Calculated properties

We ran r2SCAN+rVV10//rev-vdW-DF2 on CH₃CH₂CH₂(ads) → CH₃CH₂CH(ads) + H(ads) on Al-terminated γ-TiAl(110) (remark: not checked against measurements; the slab's lower magnetic state isn't used) and found that its reaction energy E_rxn, non-interacting separate adsorbates is -0.68 eV. We ran B2GP-PLYP-D3(BJ)//ωB97X-D3(BJ) on dissociative electron attachment to gas-phase IrBr(CO)₃ producing IrBr(CO)₂⁻ and CO (remark: not checked against measurements) and found that its reaction threshold energy from thermochemistry at 0 K is -0.65 eV. We ran LAK on r2SCAN geometries on an In atom (bonded to 6 O; to 5 O without the defect; 3.48 Å from the defect) at interstitial H (charge -1; as H on metal; nearest metals Zn at 1.6 Å, Zn at 1.8 Å, Ga at 3.0 Å, Zn at 3.4 Å and Zn at 3.4 Å) in amorphous InGaZnO4 (cooled at 3 K/ps) (remark: such values missed their lab check, which had only other elements; a learned potential made the glass; usually not the lowest form at this charge; includes a lasting rearrangement of the glass) and found that its nuclear quadrupole interaction constant C_Q(¹¹⁵In) is 261 MHz. We ran optB88-vdW//rev-vdW-DF2 on Mo(321) bearing a Cp adlayer (in-plane cell area 1.67 nm²) (remark: not checked against measurements) and found that its E_form per adsorbate (mean, 4.2 nm⁻², reference states CH₄(g), H₂(g)) is 4.25 eV. We ran r2SCAN-D4/SMD//B3LYP-D4 on the aqueous cleavage of the Si-N bond of Si(OH)3-NH2 (a cluster model of silicon nitride) by acid hydrolysis with H3O⁺ (4 further explicit waters, etchant at 1 mol/L, associative path) (remark: this method missed its lab check) and found that its Gibbs free energy of the reactant complex relative to the separated reactants at 25 °C is -21.0 kJ mol⁻¹, its Gibbs energy of activation Δ‡G for TS1 measured from the isolated reactants (formation of the Si-O bond, 25 °C) is -6.0 kJ mol⁻¹, its free energy of intermediate 1 (adduct) at 25 °C with respect to the separated reactants is -25.8 kJ mol⁻¹, its second-intermediate free energy referenced to the free reactants (adduct, 25 °C) is -16.3 kJ mol⁻¹, its ΔG(TS3, Si–N cleavage) vs. separated reactants at 25 °C is -1.9 kJ mol⁻¹ and its G_rel of the product complex (25 °C, reference: infinitely separated reactants) is -82.2 kJ mol⁻¹. We ran ωB97M-V/SMD//B3LYP-D4 on the reaction of Ga(OH)₂(H₂O)–OGa(OH)₂(H₂O) (model compound for Ga₂O₃) with HF and the H₃O⁺ ion that cleaves the Ga–O linkage in water (route starting with metal binding of the new group, in 1 M pre-associated etchant with 3 extra explicit solvent waters) (remark: this method missed its lab check; the metal has fewer neighbors than in many solids, so may react far more easily than its film; the metal may hold too few waters; ωB97M-V's barriers on metals are below measured ones; forms with a further bridge, which can be much lower, were left out) and found that its gas-phase electronic energy component of the Gibbs free energy of activation at 25 °C is 83.1 kJ mol⁻¹, its continuum solvation component of the Gibbs free energy barrier at 25 °C is -30.7 kJ mol⁻¹, its ZPE correction to the activation free energy at 25 °C is -2.1 kJ mol⁻¹, its ΔH‡_thermal (25 °C, excl. ZPE) is -1.9 kJ mol⁻¹ and its entropic contribution (−TΔS‡) to the Gibbs free energy of activation at 25 °C is 2.7 kJ mol⁻¹. We ran DFT-r2SCAN on the substitutional-interstitial Ti-F pair (Ti on the Al site) in CuAl₂ (copper dialuminide) (#140) (θ phase structure, 96-site supercell, 3.23 Å apart, sharing no host neighbours, F beside 2 Al) and found that its excess relaxation volume of the pair over the two separated defects combined is 0.8 Å³, its largest displacement among the host lattice atoms is 0.42 angstrom, its minimum Ti-Al distance is 2.66 angstrom, its distance of the titanium atom from its nominal lattice position is 0.37 angstrom and its minimum F-Al distance is 1.77 angstrom. When indium-doped Ga₀.₇₅Sc₀.₂₅N, hexagonal BN-like polymorph with planarity enforced, 4.17% cation-site doping (stress-free, Ga₃₄Sc₁₂In₂N₄₈ SQS supercell, one configuration) is calculated with r2SCAN+rVV10, the Ga effective coordination number is 3.9, the average bond length of Ga is 1.985 angstrom, the Sc effective coordination number is 4.6, the average bond length of Sc is 2.121 angstrom, the In effective coordination number is 4.6 and the average bond length of In is 2.159 angstrom. We ran B2GP-PLYP-D3(BJ)//ωB97X-D3(BJ) on dissociative electron attachment to gas-phase MoBr(CO)₂ producing MoBr(CO)⁻ and CO (remark: not checked against measurements; a ground state's spin is unsure) and found that its reaction threshold energy from thermochemistry at 0 K is 0.06 eV. We ran DFT-PBEsol on an ordered alloy with B substituting for 1 of 6 Al atoms in AlN (aluminum nitride) (#186) (wurtzite phase, neutral Al₅BN₆ cell with P31m symmetry, sheared on the (101̄0) plane in the [1̄21̄0] direction, all other stresses relaxed to zero) and found that its true (Cauchy) shear stress when sheared by 1.4% is 1.89 GPa, its true (Cauchy) shear stress when sheared by 3.5% is 4.69 GPa, its true (Cauchy) shear stress when sheared by 7% is 9.05 GPa, its true (Cauchy) shear stress when sheared by 10.5% is 12.8 GPa, its true (Cauchy) shear stress when sheared by 14% is 15.8 GPa and its true (Cauchy) shear stress when sheared by 17.5% is 17.8 GPa. We ran r2SCAN+rVV10 on wurtzite-structure GaN containing 8.33 at.% magnesium and 4.17 at.% niobium relative to total cations (zero pressure, one Ga₄₂Mg₄Nb₂N₄₈ SQS, single-domain state) (remark: not checked against measurements) and found that its second-order elastic constant C11 is 334 GPa, its second-order elastic constant C12 is 132 GPa, its second-order elastic constant C13 is 102 GPa, its second-order elastic constant C33 is 353 GPa and its second-order elastic constant C44 is 89 GPa. We ran ωB97M-V with measured sublimation enthalpies and rev-vdW-DF2's formation energy of the solid on the reaction 1/2 [NiCl2]2(g) + 3/2 SiH4(g) → NiSi(s) + 1/2 SiCl4(g) + 3 H2(g) (remark: this method missed its lab check) and found that its reaction enthalpy at 298 K is -3.34 eV.